Computed values

tetragonal Zr2Ti3Si4 (P4_12_12) was studied in r²SCAN, where its theoretical density equals 4.99 g/cm³, its formation energy with respect to competing phases equals -79 meV per atom, its cohesive energy of the solid equals 5.86 eV atom⁻¹ and its DOS(E_F) equals 0.58 per eV per atom.
orthorhombic Lu3O4I (Cmcm) was studied in HSE, where its calculated bandgap energy equals 5.0 eV.
rhombohedral LiGeCl3 (R3c) was studied in rev-vdW-DF2, where its formation energy equals -1.4 eV atom⁻¹.
Within r2SCAN+U, tetragonal CrTaSiO6 (P4_2nm) is found to have a magnetic moment per atom of 0.0 μB/atom.